Calculations on Be<sub>2</sub>SiON<sub>2</sub> (space group Cmc2<sub>1</sub>) with derived from r2SCAN and from AFQMC on cohesion (with the RPA's size correction) yield a cohesive energy per unit volume (AFQMC) of 0.760 eV/Å³.